Calculated properties

Cl on O's site in amorphous In-Ga-Zn oxide (In:Ga:Zn = 1:1:2), at an O site originally bonded to Zn at 1.94 Å, Zn at 2.00 Å, In at 2.12 Å, Ga at 2.14 Å, Fermi level at the conduction band minimum, against ½Cl2 and ½O2
functional: DD-PBE0
remark: a learned potential made the glass; not checked against measurements; one site in one model; includes a lasting rearrangement of the glass
formation energy in charge state +1: 1.93 eV

clean Ru(0001), band of the bend of CH bonded to two C and two Ru (the 3rd highest in wavenumber of 3 such; 2 modes per cell) at the reacting site after the step RuCp2 → C10H9Ru* + H* (RuCp2 dissociates at a C-H bond of a ring), in-plane cell area of 1.0 nm²
functional: rev-vdW-DF2
remark: such values missed their lab check in r2SCAN+rVV10; the product may have lower forms
harmonic freq. (intensity-weighted avg.): 733 1/cm

the gas-phase protolysis Nb(NH2)F4 + NH3 → Nb(NH2)2F3 + HF
functional: PW6B95-D3(BJ)//ωB97X-D3(BJ)
remark: the same calculation in ωB97M-V missed its lab check on activation energies; the saddle lies below the separated products
ΔH‡ (298 K, singlet path, vs. separated reactants): 57.4 kJ mol⁻¹

a Ge vacancy near the interface of SiO2 on Si0.5Ge0.5(001) strained to Si, 6.2 Å into the Si0.5Ge0.5 from interface 2, at a site bonded to 2 Ge + 2 Si
functional: HSE06
remark: one site in one model
total spin magnetisation in charge state -2: 0.00 μB
shortest distance between neighbouring atoms across the vacancy, Si-Ge, charge state -2: 2.58 Å

amorphous InGaZnO$_{4}$ quenched at 270 K/ps, O atom (of a hydroxyl; neighbours In at 2.10 Å (which has 5 O), Zn at 2.14 Å (4 O), Zn at 2.23 Å (4 O); H at 0.975 Å; 0.97 Å from the defect) at interstitial H (charge +1; as a hydroxyl; nearest metals Zn at 2.3 Å, Zn at 2.6 Å, In at 2.7 Å, Ga at 2.7 Å and Zn at 2.7 Å)
functional: LAK on r2SCAN geometries
remark: such values missed their lab check; a learned potential made the glass
electric quadrupole coupling constant C_Q of the O-17 nucleus: -6.19 MHz
quadrupolar asymmetry parameter η$_{Q}$: 0.41

bilayer ZnBr$_{2}$ in the CdI$_{2}$ structure, parallel, AbC BcA stacked, stacking sequence read from the bottom up, capital letters denote anions
functional: r2SCAN+rVV10
spacing of the atomic planes bounding the van der Waals gap: 3.304 Å
layer-breathing phonon frequency with the layers treated as rigid: 28.1 1/cm

amorphous Ga2O3, Ga atom (bonded to 4 O; 2.96 Å from the defect) at interstitial H (charge -1; as H on metal; nearest metals Ga at 1.6 Å, Ga at 1.9 Å, Ga at 2.9 Å, Ga at 3.0 Å and Ga at 3.4 Å)
functional: LAK on r2SCAN geometries
remark: such values missed their lab check; a learned potential made the glass; usually not the lowest form at this charge; includes a lasting rearrangement of the glass
⁷¹Ga QCC (C_Q): -20.4 MHz

α-alumina, Zr-for-Al substitution complexed with a Zr-for-Al substitution, charge-state-specific ground-state geometry
functional: HSE06
remark: the spin is unsure; the supercell may bias an open shell's anisotropy; not checked against measurements
defect level E(+1/0) − E$_{v}$, hydrostatic strain with ΔV/V₀ = -1.5%: 5.600 eV
defect level E(+1/0) − E$_{v}$, hydrostatic strain with ΔV/V₀ = +1.5%: 5.551 eV
defect level E(+1/0) − E$_{v}$, (001) biaxial strain of -2%: 5.625 eV
defect level E(+1/0) − E$_{v}$, (001) biaxial strain of +2%: 5.302 eV
thermodynamic transition level (+1/0) relative to the valence band maximum, uniaxial stress along [100] giving -1% strain, energetically preferred orientation: 5.584 eV
thermodynamic transition level (+1/0) relative to the valence band maximum, uniaxial stress along [100] giving +1% strain, energetically preferred orientation: 5.527 eV

reaction HfHCpCl2* → HfHCpCl* + Cl* on Hf/N-terminated HfN(100)
functional: optB88-vdW//rev-vdW-DF2
remark: the same calculation in rev-vdW-DF2 missed its lab check
activation barrier relative to the adsorbed reactant: 0.34 eV

Al (Fm-3m), I migration by the interstitial mechanism, at rest I takes a site of Al and pushes that atom out
functional: PBEsol on rescaled r2SCAN geometries
remark: not checked against measurements; the small cell strains the interstitial, raising its energy; the small cell strains the saddle, raising its energy; a lower path may have been missed; reaching this path from the most stable site may cost more
migration barrier for 3D diffusion without ZPE correction: 0.89 eV
activation energy for three-dimensional migration including r2SCAN zero-point energy: 0.89 eV

wurtzite-structure GaN containing 16.7 at.% calcium and 16.7 at.% silicon relative to total cations, film orientation (0001), 0% biaxial strain, Ga$_{32}$Ca$_{8}$Si$_{8}$N$_{48}$ simulation cell, one quasi-random structure
functional: r2SCAN
remark: the same calculation in r2SCAN+rVV10 missed its lab check
ε$_{xx}$^∞ (x ⊥ c): 5.32
extraordinary component of the high-frequency dielectric tensor, E ∥ c: 5.41

dissociation of adsorbed SiH$_{2}$Cl$_{2}$ into SiHCl$_{2}$* and H* on Si-terminated Mo$_{3}$Si(110) bearing 3.7 N(CH$_{3}$)$_{2}$ per nm², in-plane cell area 1.35 nm²
functional: r2SCAN+rVV10//rev-vdW-DF2
remark: the same calculation in rev-vdW-DF2 missed its lab check on clean surfaces' barriers; the layer rearranges into a higher form than its reference, and a lower one may exist; the search may have missed a lower arrangement of the layer
activation barrier relative to the adsorbed reactant: 0.32 eV
reverse activation energy relative to the separately adsorbed products: 0.09 eV
E$_{a}$,app (from the gas-phase reactant): -1.12 eV
ΔE$_{TS}$ relative to the clean surface (gas-phase reference for both): 0.36 eV

amorphous phase of GeS$_{2}$, reaction S-S + NH3 → S-NH2 + H-S of one molecule with one S-S bond, one bond chosen as typical (2.06 Å), attacked S coordinated by 1 S and 1 Ge, leaving S by 1 S and 1 Ge, angle to the bond 94°
functional: r2SCAN on r2SCAN+rVV10 geometries
remark: barely checked against measurements; a learned potential made the glass; probably about 0.2 eV too low, to judge by coupled cluster on molecules; the highest of 2 saddles; includes a lasting rearrangement of the glass
barrier height ΔE‡ relative to the infinitely separated molecule and glass: 2.07 eV

Ge(100)-(2×1), with one OH and one H on each dimer, and every OH on the same side of the row, Zr atom (in C9H17N2Zr; bonded to 2 N and 5 C, and to O of the surface) of the adsorbed product of the step O-H* + ZrCp(NMe2)3 → O-Zr(C5H5)(NMe2)2* + HNMe2, coverage 0.78 per nm²
functional: r2SCAN ΔSCF on r2SCAN+rVV10 geometries
remark: its lab check passed, but had no case like this; its calibration, in a metal, may not carry over; the product may have lower forms; less sure for a transition metal in a compound
Zr 3d5/2 core-level binding energy (CLBE, from the surface's pre-adsorption vacuum level, aligned to one measured peak): 185.19 eV

splitting of surface-bound NbBr$_{5}$ into adsorbed NbBr$_{4}$ and one bromine adatom on the silicon-terminated (10-12) face of NbSi$_{2}$ precovered with 7.8 chlorine atoms per square nanometer, in-plane cell area 1.53 nm²
functional: RPBE//rev-vdW-DF2
remark: the layer has a lower arrangement that the search missed; the surface itself rearranges; the layer rearranges into a higher form than its reference, and a lower one may exist; it binds differently on the clean surface
ΔE$_{TS}$ relative to the clean surface (gas-phase reference for both): 2.80 eV

monoclinic zirconia (P2$_{1}$/c, #14), Al-for-Zr substitution complexed with a Ga-for-Zr substitution, charge -1, spin 1/2, about C1 symmetry, nucleus: O with 1 Al at 1.94 Å and 1 Zr at 2.23 Å, with the most spin
functional: HSE06
remark: this charge is never the stable one
¹⁷O HFC principal value A$_{ii}$ (lowest in magnitude): 75.3 MHz
¹⁷O principal hyperfine coupling constant (middle by magnitude): 76.1 MHz
¹⁷O HFC principal value A$_{ii}$ (greatest in magnitude): -292 MHz
A$_{iso}$^core(¹⁷O): 105 MHz

Nb$_{2}$N (diniobium nitride) (P-31m, #162), V in solid solution, chemical potentials bounded by the elemental phases or spontaneous vacancy formation, competing compounds not considered
functional: optB86b-vdW on r2SCAN geometries
remark: the same calculation in r2SCAN missed its lab check
activation energy for Nb-vacancy-mediated diffusion at equilibrium under Nb-rich conditions, referenced to the most stable site: 5.90 eV
activation energy for Nb-vacancy-mediated diffusion at equilibrium under N-rich conditions, referenced to the most stable site: 4.32 eV

AuAl$_{2}$ (purple plague) (Fm-3m, #225), K-for-Au substitution, chemical potentials bounded by the elemental phases or spontaneous vacancy formation, competing compounds not considered
functional: r2SCAN
remark: not checked against measurements
solution energy of K under Au-rich conditions, relative to bulk K: 5.50 eV
solution energy of K under Al-rich conditions, relative to bulk K: 4.05 eV

amorphous In-Ga oxide (In:Ga = 1:5), O atom (of a hydroxyl; neighbours Ga at 1.84 Å (which has 4 O), Ga at 1.95 Å (4 O); H at 1.002 Å; 1.0 Å from the defect) at an O vacancy holding two H (charge +2; as one H on metal and a hydroxyl; the missing O was bonded to 3 Ga; nearest metals Ga at 1.8 Å, Ga at 2.1 Å, Ga at 2.1 Å, Ga at 3.1 Å and Ga at 3.6 Å)
functional: HSE06 on r2SCAN geometries
remark: such values missed their lab check; a learned potential made the glass
electric quadrupole coupling constant C_Q of the O-17 nucleus: 7.43 MHz
quadrupolar asymmetry parameter η$_{Q}$: 0.38

Al(C2H5)2(Cp)(ads) → Al(C2H5)(Cp)(ads) + C$_{2}$H$_{5}$(ads) on IrAl(110) with Al/Ir termination
functional: optB88-vdW//rev-vdW-DF2
remark: the same calculation in rev-vdW-DF2 missed its lab check; an adsorbate's ring lies on the surface, and has nearly left its metal
activation barrier relative to the adsorbed reactant: 0.55 eV

Ag (silver) (Fm-3m, #225), Cu substituting for Ag at the (111) coherent twin boundary
functional: r2SCAN (VASP)
remark: not checked against measurements
E$_{seg}$ at the site nearest the fault plane, negative for binding: 0.002 eV

Ga dangling bond (backed by three N) with added NH2 near the interface of Al2SiO5 on GaN(0001), 0.8 Å from the Al$_{2}$SiO$_{5}$/Ga-face GaN(0001) interface (interface 1), on the GaN side
functional: TASK
remark: one site in one model; a metastable level in HSE06; a lower structure may be missing; the passivant also bonds to other atoms; its depth differs with its charge; the same calculation in HSE06 missed its lab check
E$_{t}$ − E$_{v}$ (+2/+1), GaN: 0.20 eV

amorphous oxide of In and Zn in the atomic ratio 2:1, O atom (bonded to 2 In and 1 Zn at 1.98 to 2.15 Å), quenched structure 4, no defects
functional: LAK on r2SCAN geometries
remark: such values missed their lab check; a learned potential made the glass
electric quadrupole coupling constant C_Q of the O-17 nucleus: 3.63 MHz

otherwise clean InAs(001)-β2(2×4) surface, reaction AsH3(g) + CH3* → AsH2* + CH4(g) (exchange with a surface group; the molecule's H atom bonds to the surface group's C atom, and the rest of the molecule stays on the surface) at a surface In atom at the trench's edge, neighbouring As capped by H, 2.96 nm² simulation cell
functional: r2SCAN+rVV10
remark: not checked against measurements
activation barrier relative to the adsorbed state: 1.02 eV
transition state energy with respect to the isolated reactants: 0.42 eV
ΔE‡_rev (adsorbed products): 1.39 eV
overall kinetic barrier for reaction and desorption (largest cumulative climb between any state and a later one): 1.02 eV